Compound & Symmetry & Case & Functional & Remark & Result & expt. \\
\hline
Si2GeN4 & P21/m & neutral Si-on-Ge antisite defect (Si_Ge), 42-site supercell & PBE0@PBE & - & calculated widest gap near the Fermi level 5.962 eV; calculated gap between filled and empty levels 5.962 eV & - \\
GaAlN2 & R3m & - & HSE06@PBE & - & calculated widest gap near the Fermi level 4.049 eV; calculated gap between filled and empty levels 4.049 eV & - \\
ordered Sc2S1.5Se1.5 & - & neutral S vacancy (V_S) (3-fold site) in a sheet, 20-site supercell & HSE06 & doubtful: the moment doesn't fit the electron count, so bands are partly filled on this k-mesh & calculated widest gap near the Fermi level 1.278 eV; calculated gap between filled and empty levels 0.000 eV; net spin moment of the cell 1 μB; largest spin moment on one atom 0.154 μB & - \\
SrCu2O2 & I41/amd & - & HSEsol & - & calculated widest gap near the Fermi level 3.173 eV; calculated gap between filled and empty levels 3.173 eV & optical gap = 3.3 eV (tetragonal, direct, approximate) \\
Mg2SnSiO6 & R3 & Ga substituting for Sn, 1 in 4 & HSE06 & - & calculated widest gap near the Fermi level 5.238 eV; calculated gap between filled and empty levels 0.000 eV; net spin moment of the cell 1 μB; largest spin moment on one atom 0.158 μB & - \\
ordered Ga0.25Al0.75P0.5As0.5 & P1 & neutral Al-on-Ga antisite defect (Al_Ga), 32-site supercell & PBEsol & - & calculated widest gap near the Fermi level 1.317 eV; calculated gap between filled and empty levels 1.317 eV & - \\
Na2Cu2TeO6 & C2/m & O-site N (N_O) (4-fold site), substituted fraction x = 1/24 & r2SCAN & - & calculated widest gap near the Fermi level 0.695 eV; calculated gap between filled and empty levels 0.695 eV & - \\
Ta3VO10 & Amm2 & - & PBE & - & calculated widest gap near the Fermi level 1.921 eV; calculated gap between filled and empty levels 1.921 eV & - \\